Computed values

Q: What does PBEsol give for Mg4As2S (space group P3m1) (P3m1 order with 50% unlike pairs)?
A: The E − E(P-6m2 order, 100% unlike pairs) is 77.46 meV/atom.